r2SCAN predicts that NaGe (space group P2₁/c) has a formation energy of -0.21 eV/atom.
r2SCAN gives Ra₅SrO₆ (space group C2/m) a formation energy of -2.58 eV/atom.
r2SCAN gives MgHf₄Pd₁₅ (space group P4/mmm) a formation energy of -0.82 eV/atom.
r2SCAN predicts that YCo₂As₂ (space group I4/mmm) has a formation energy of -0.71 eV/atom.
r2SCAN predicts that EuY₂TaO₇ (space group Cmcm) has a formation energy of -3.58 eV/atom.
r2SCAN gives Gd₂Fe₁₂P₇ (space group Pm) a formation energy of -0.54 eV/atom.
r2SCAN predicts that Pb₂Nb₂O₃(SeO₃)₄ (space group C2/c) has a formation energy of -1.58 eV/atom.
r2SCAN+rVV10 gives C₁₇H₁₄O₃S (space group P1̄) a formation energy of -0.15 eV/atom.